* SeF4 (P212121): hybrid DFT (HSE06) theoretical min. direct gap 6.19 eV
* BiS2 (C2/m): HSE06+D3 theoretical min. direct gap 1.85 eV, density 6.73 g/cc, energy relative to competing phases 3 meV/atom
* hexagonal YGaO3 (P63cm): hybrid DFT (HSE06) theoretical min. direct gap 4.73 eV
* Ba3Bi2O6 (I4/mmm): hybrid DFT (HSE06) theoretical min. direct gap 1.67 eV
* BaAg2SnS4 (I222): hybrid DFT (HSE06) theoretical min. direct gap 1.94 eV
* RbSm(CO3)2 (C2/c): hybrid DFT (HSE06) (remark: 4f levels left out) theoretical min. direct gap 6.17 eV
* BaCdOS (Cmcm): hybrid DFT (HSE06) theoretical min. direct gap 2.78 eV, theoretical electronic band gap Eg with SOC included 2.78 eV, density 5.68 g/cc, energy relative to competing phases 91 meV/atom
* Ga2Se2S (Imm2): hybrid DFT (HSE06) theoretical min. direct gap 2.28 eV